compound & symmetry & theory & result \\
\hline
ordered Cs$_{0.5}$Li$_{1.5}$Te & P4/nmm & r²SCAN & density 3.89 g/cm³; energy above competing phases 17 meV/atom; cohesive energy 2.87 eV/atom \\
LaNb$_3$O$_6$ & Cm & r²SCAN & energy above competing phases 19 meV/atom \\